Calculated properties

GeSi3C3Sn (P3m1), under biaxial strain of +1.5% in the (10-10) plane, other dimensions fixed by PBEsol -> mean NN distance 2.004 Å, smallest first-neighbour distance of germanium 2.302 Å, longest Ge–neighbour distance in the first coordination sphere 2.425 Å
hcp Hf (P63/mmc) by LDA (remark: doubtful) -> mean NN distance 3.063 Å, average nearest-neighbor distance at the 12-coordinate Hf site 3.092 Å
Hf2TiGeSi4 (Pm), +2.4% uniaxial deformation along [010], cell otherwise fixed by PBE -> mean NN distance 2.532 Å, smallest first-neighbour distance of hafnium 2.712 Å, longest Hf–neighbour distance in the first coordination sphere 3.160 Å
InGaPSb (R3m), +6.75% [0001]/[1-100] shear strain by PBE -> mean NN distance 2.587 Å, smallest first-neighbour distance of phosphorus 2.543 Å, longest P–neighbour distance in the first coordination sphere 2.590 Å
intermetallic La7Ni3 (P63mc), +1.5% [11-20]/[0001] shear strain by PBEsol -> mean NN distance 2.813 Å, smallest first-neighbour distance of lanthanum 2.781 Å, longest La–neighbour distance in the first coordination sphere 3.066 Å
2H beta-GaSe, +2.25% [1-100]/[0001] shear strain by PBE+D3(BJ) -> mean NN distance 2.459 Å, smallest first-neighbour distance of selenium 2.475 Å, longest Se–neighbour distance in the first coordination sphere 2.477 Å
LaRu2Ge2 (I4/mmm), on the lattice of LaMn2Ge2 by PBE -> mean NN distance 2.591 Å, average nearest-neighbor distance at the 4-coordinate Ru site 2.438 Å
intermetallic CoRu (Pm-3m), cell parameters taken from CoFe by PBE -> mean NN distance 2.462 Å, average nearest-neighbor distance at the 8-coordinate Ru site 2.462 Å
CoNi3Ge2Si2 (Pm), under biaxial strain of +1.5% in the (001) plane, other dimensions fixed by PBEsol -> mean NN distance 2.305 Å, smallest first-neighbour distance of germanium 2.335 Å, longest Ge–neighbour distance in the first coordination sphere 2.800 Å
CaGa2As2 (calcium gallium arsenide) (R-3m), +2% uniaxial deformation along [11-20], cell otherwise fixed by PBE -> mean NN distance 2.619 Å, smallest first-neighbour distance of arsenic 2.554 Å, longest As–neighbour distance in the first coordination sphere 2.579 Å
intermetallic NiPd (P-3m1), -2.25% uniaxial deformation along [1-100], cell otherwise fixed by PBE -> mean NN distance 2.523 Å, smallest first-neighbour distance of palladium 2.624 Å, longest Pd–neighbour distance in the first coordination sphere 2.847 Å
GeS2 (P42/nmc), -4.5% biaxial strain in the (001) plane, other dimensions held by PBE+D3(BJ) -> mean NN distance 2.212 Å, smallest first-neighbour distance of sulfur 2.212 Å, longest S–neighbour distance in the first coordination sphere 2.212 Å
Nb2GaC MAX phase (P63/mmc), on the lattice of Nb2AlC by PBE -> mean NN distance 2.356 Å, average nearest-neighbor distance at the 12-coordinate Ga site 2.995 Å
Ca3PCl3 (Pm-3m), +2.4% [110]/[001] shear strain by PBEsol -> mean NN distance 2.813 Å, smallest first-neighbour distance of chlorine 2.813 Å, longest Cl–neighbour distance in the first coordination sphere 2.813 Å
intermetallic Ni2Cu5 (R-3m), under biaxial strain of +2.4% in the (0001) plane, other dimensions fixed by LDA -> mean NN distance 2.479 Å, smallest first-neighbour distance of copper 2.472 Å, longest Cu–neighbour distance in the first coordination sphere 2.523 Å
ZrWAl6 (C2/m), +2% biaxial strain in the (001) plane, other dimensions held by PBEsol -> mean NN distance 2.728 Å, smallest first-neighbour distance of tungsten 2.700 Å, longest W–neighbour distance in the first coordination sphere 2.940 Å